Calculated properties

| crystal | symmetry | method | density ρ [g/cm^3] | energy relative to competing phases [meV atom⁻¹] | cohesive energy per atom [eV per atom] | electronic DOS g(E_F) [per eV per atom] |
|---|---|---|---|---|---|---|
| Nb6Zn7 | R-3m | r²SCAN | 8.40 | -17 | 3.97 | 0.35 |